formula	space group	system	theory	remark	result
gas-phase electron-impact dissociative ionization e + OsO2Cl → OsOCl⁺ + O + 2e	-	-	CCSD(T)//ωB97X-D3(BJ)	not checked against measurements; some of this molecule's thresholds have a large triples correction; a ground state's spin is unsure	reaction threshold energy from thermochemistry at 0 K 15.33 eV
a-InGaZnO (In:Ga:Zn = 1:2:1)	-	O atom (bonded to 1 In, 2 Ga and 1 Zn; 3.02 Å from the defect) at interstitial H (charge +1; as a hydroxyl; nearest metals Zn at 2.4 Å, Zn at 2.5 Å, Zn at 2.7 Å, Ga at 3.1 Å and Ga at 3.1 Å)	r2SCAN	not checked against measurements; a learned potential made the glass; without the cell's charged background, about 0.2 eV higher per unit of positive charge; with the core hole its sign may differ	ΔEB(O 1s, initial state) with respect to the pristine-film O average 0.66 eV; O 1s BE shift (initial state only, same atom, defective minus pristine) 0.04 eV
anatase TiO2	I41/amd	Fe on Ti's site, in its lowest form at each charge	HSE06	the supercell may bias an open shell's anisotropy; not checked against measurements	thermodynamic transition level ε(-1/-2) relative to the valence band maximum under -2% biaxial strain in the (001) plane 3.926 eV; ε(-1/-2) − E_VBM under [100] uniaxial stress at -1% strain 3.737 eV
CCHCO/Ir(211) adsorption system	-	-	r2SCAN+rVV10//rev-vdW-DF2	the same calculation in rev-vdW-DF2 missed its lab check	reaction energy to form it from the gases CH4, H2O and H2 3.42 eV
BaGa2H2	P-3m1	r2SCAN structure	r2SCAN + SOC + Boltzmann transport with a constant mean free path	the same calculation in r2SCAN missed its lab check; its Fermi surface is small, so slight doping could change this greatly; the mean Hall coefficient's sign depends on the scattering that is assumed	295 K ordinary Hall coeff. (low field, B along a, − for electrons, + for holes) -135 ×10⁻¹⁰ m³/C; low-field ordinary Hall coefficient RH at 295 K for B ∥ c 72.7 ×10⁻¹⁰ m³/C; ordinary Hall effect (OHE) coefficient averaged over orientations at 295 K (weak field, negative for electrons) -65.7 ×10⁻¹⁰ m³/C
OSG (SiCOH) with two methyl groups per three Si atoms (modeled as Si27C18O45H54)	-	reaction Si-O + HF → Si-F + H-O of one molecule with one Si-O bond, at one 1.61 Å bond picked as typical, with the attacked Si bonded to 4 O, and the leaving O to 2 Si at an angle of 145° to the bond	r2SCAN+rVV10	this method missed its lab check on reaction energies; the glass is a bond-switching model	reaction free energy (25 °C, 1 bar of each gas) 0.10 eV; reaction free energy (400 °C, 1 bar of each gas) 0.65 eV; reaction free energy (900 °C, 1 bar of each gas) 1.36 eV
α-Si3N4	-	Ti atom occupying a Si lattice site, on the 6c site with 4 N neighbours at a mean 1.74 Å	DD-RSH-CAM	this method missed its lab check on levels	zero-phonon transition energy for hole capture by the q = -1 defect 4.24 eV; dFC (hole capture, initial charge state -1) 0.81 eV; mean phonon energy ħω for hole capture at q = -1 109 meV; lower bound on the HR factor for hole capture at charge -1 7.4; classical NMP hole-capture barrier (initial charge state -1) 3.63 eV; vertical emission energy for radiative hole capture by the -1 state 3.43 eV
fragmentation of surface-bound Si3H8 into surface-bound SiH3SiH2 and SiH3 on silicon-terminated CoSi2(111) with 16.1 predeposited silicon atoms per square nanometer	-	1.12 nm² cell	r2SCAN+rVV10//rev-vdW-DF2	the same calculation in rev-vdW-DF2 missed its lab check on clean surfaces' barriers	activation energy (Ea) relative to the adsorbed reactant state 0.91 eV; Ea of the reverse step, with the products adsorbed apart as the reference 2.30 eV; transition-state level on the energy profile, with the gas-phase reactant as zero 0.43 eV; coverage-induced shift of the transition-state energy from its clean-surface value, both relative to the gas phase 0.19 eV